Calculated properties

PBE run on calcium hexaboride [Pm-3m], neutral B_i center, in the boron-rich limit, using a cell of 56 atoms (remark: doubtful: it includes the strain energy of another functional's geometry) finished: E_form = 3.47 eV
PBE run on ZnAl [R-3m], In_Al center, substituted fraction x = 1/16 finished: electronic density of states near the Fermi level (within about 0.4 eV) = 0.324 states/eV per atom
PET-MAD-S 1.6 (machine-learned potential) run on Ag3Cu3AlSn [Pm], neutral Al_Cu center (site 3 of 3), 32-atom cell, chemical potentials of the pure elements finished: E_form = 0.10 eV
PBE run on Nb3Bi [Pm-3n] finished: electronic density of states near the Fermi level (within about 0.4 eV) = 0.602 states/eV per atom, isotropic shear modulus μ (Hill approximation) = 65.61 GPa, polycrystalline Young's modulus (Hill) = 172.9 GPa, second-order elastic constant C11 = 281.6 GPa, second-order elastic constant C12 = 96.27 GPa, second-order elastic constant C44 = 51.92 GPa
PBEsol run on FePt2Ni [Pmmm] finished: lowest zone-centre optic mode frequency (negative when imaginary) = 85.72 cm-1
PBEsol run on Co [Fd-3m], (001) surface, 6.0 Å film finished: net magnetic moment μ = 1.80 μB per atom
PBE run on LaPdGa6 [P4/mmm], neutral Pd-on-Ga antisite (next to 3 Ga and 2 Pd), 32-atom cell finished: average outward displacement of the defect's nearest neighbors = 0.003 angstrom, displacement d_max of the most displaced host atom = 0.168 angstrom
PBEsol run on Pd2Au [Cmcm], (001) surface, 9.9 Å film finished: surface formation energy = 1.71 J m-2
PBEsol run on Li5In4 [P-3m1], Cd_In center (next to 3 In and 11 Li), substituted fraction x = 1/16 finished: substitution energy = 0.08 eV
r2SCAN run on KLaTi2O6 [P4/mmm], neutral La vacancy, 40-atom cell, from the pure elements (remark: doubtful: it includes the strain energy of another functional's geometry) finished: E_form = 13.94 eV
PBE run on GeSc2Se2Te2 [Imm2], (100) surface, 8.5 Å film finished: theoretical smallest direct gap = 0.637 eV
r2SCAN run on In3PAsSb [Cm], (010) surface, 6.5 Å film finished: ionization potential (IP) = 5.10 eV
PBEsol run on rosiaite (lead metaantimonate) finished: formation energy per atom = -1.48 eV atom⁻¹
PBE0@PBE run on CsCl-type rubidium iodide finished: theoretical width of the largest electronic gap close to E_F = 5.274 eV, theoretical energy gap between occupied and unoccupied states = 5.274 eV [experimental value: RbI (rocksalt, Fm-3m): band gap = 6.0 eV (80 K, direct, Γ15(3/2)-Γ1 interband threshold, optical absorption)]
PBEsol run on ordered Ge0.25Si0.75O2 [Cmmm], neutral Va_Si center (site 2 of 2), supercell size: 24 atoms (remark: doubtful: the moment doesn't fit the electron count, so bands are partly filled on this k-mesh) finished: net μ_spin per cell = 3.656 Bohr magnetons, max. atomic spin moment m_s = 0.324 Bohr magnetons
MEAM (force field) run on L10 FePt [P4/mmm], (101) surface, 8.7 Å film finished: surface formation energy = 2.32 J m-2
PBE run on NiPt [C2/m], (100) surface, 13.1 Å film finished: electronic density of states near the Fermi level (within about 0.2 eV) = 1.597 states/eV per atom, electron spin polarization in an energy window around E_F = -65.13 %, max. atomic spin moment m_s = 0.850 Bohr magnetons
RPBE run on ordered Hg0.5Zn0.5Te(11-20) slab [R3m], 6.7 Å slab finished: theoretical smallest direct gap = 1.414 eV
PBEsol run on NaCrSe2 [R-3m], (11-20) surface, 5.6 Å film finished: max. atomic spin moment m_s = 2.897 Bohr magnetons
rev-vdW-DF2 run on PbGeO2 [Pc] finished: average spacing between adjacent layers = 5.520 angstrom
PBE run on gallium telluride, neutral Va_Te center in a sheet, supercell size: 36 atoms (remark: doubtful) finished: ionization potential (IP) = 5.04 eV
PBE run on tungsten disulfide, neutral Va_S center in a sheet, supercell size: 36 atoms finished: electron affinity χ = 4.38 eV
PBEsol run on TiVO4 [P-42_1m] finished: electronic density of states near the Fermi level (within about 0.4 eV) = 0.394 states/eV per atom, electron spin polarization in an energy window around E_F = 81.08 %, max. atomic spin moment m_s = 0.725 Bohr magnetons
r2SCAN+D4 run on wurtzite BeO [P63mc], (11-20) surface, 10.8 Å film finished: theoretical smallest direct gap = 6.851 eV [experimental value: bulk BeO (P63mc): band gap = 10.5 eV]